Compound & Symmetry & System & Method & Remark & Result \\
\hline
Zr3Ta2Ti3Si8 & Pm & neutral Ti vacancy (site 3 of 3), 32-atom cell & DFT (PBEsol) & - & density of states within about 0.4 eV of the Fermi level 0.434 states/eV per atom \\
CaGe$_{2}$Rh$_{2}$ & I4/mmm, No. 139 & - & vdW-DF2 & - & density of states within about 0.4 eV of the Fermi level 0.435 states/eV per atom \\
A15 Nb3Pt & Pm-3n & W substituting for Nb, 1 in 24 & DFT (r2SCAN) & - & density of states within about 0.4 eV of the Fermi level 1.038 states/eV per atom \\
AlFe$_{2}$Ti$_{3}$ & P4/mmm, No. 123 & - & DFT (PBEsol) & - & density of states within about 0.4 eV of the Fermi level 0.801 states/eV per atom \\
B$_{6}$NbTa$_{2}$ & P-31m, No. 162 & neutral vacant tantalum site (VTa), supercell size: 27 atoms & DFT (r2SCAN) & - & density of states within about 0.4 eV of the Fermi level 0.224 states/eV per atom \\
AlGa$_{2}$Rh$_{4}$Y & R-3m, No. 166 & - & HSEsol & - & density of states within about 0.4 eV of the Fermi level 0.204 states/eV per atom \\
AlNTi$_{2}$ MAX phase & - & substitutional platinum impurity at the aluminum site (PtAl), with 25% platinum & r²SCAN+SOC & - & density of states within about 0.4 eV of the Fermi level 0.457 states/eV per atom \\
Al$_{2}$MnV & P4/mmm, No. 123 & - & hybrid DFT (HSE06) & - & density of states within about 0.4 eV of the Fermi level 0.396 states/eV per atom; spin polarisation near the Fermi level -40.94 %; largest spin moment on one atom 3.816 μB \\
Mo$_{2}$NbSe$_{6}$Te$_{2}$V & Imm2, No. 44 & - & TASK & - & density of states within about 0.4 eV of the Fermi level 0.234 states/eV per atom; spin polarisation near the Fermi level 2.80 %; largest spin moment on one atom 1.746 μB \\
Al$_{3}$NiPtRu & P4mm, No. 99 & - & r²SCAN+SOC & - & density of states within about 0.4 eV of the Fermi level 0.291 states/eV per atom \\
Ag$_{3}$Zr$_{2}$ & I4/mmm, No. 139 & - & DFT (PBEsol) & - & density of states within about 0.4 eV of the Fermi level 0.477 states/eV per atom \\
Rh5Te8 & P-3m1 & P substituting for Te (3-fold site), 1 in 16 & DFT-LDA & - & density of states within about 0.4 eV of the Fermi level 0.595 states/eV per atom \\
Sc3NiGa2Al3 & P31m & Cu substituting for Ga, 1 in 6 & BLYP & - & density of states within about 0.4 eV of the Fermi level 0.392 states/eV per atom \\
Al$_{4}$CoRu$_{3}$ & P4/mmm, No. 123 & substitutional copper impurity at the cobalt site (CuCo), 1-in-4 replacement & DFT (r2SCAN) & - & density of states within about 0.4 eV of the Fermi level 0.626 states/eV per atom \\
Ta5NbN3 & R3 & neutral Nb vacancy, 36-atom cell & DFT (r2SCAN) & - & density of states within about 0.4 eV of the Fermi level 0.388 states/eV per atom \\
In$_{5}$RhYb & P4/mmm, No. 123 & neutral carbon interstitial (C$_\text{i}$), supercell size: 28 atoms & DFT (PBEsol) & doubtful: the average over energy may be far from the value at the Fermi level itself, and can even change the other way & density of states within about 0.4 eV of the Fermi level 1.046 states/eV per atom \\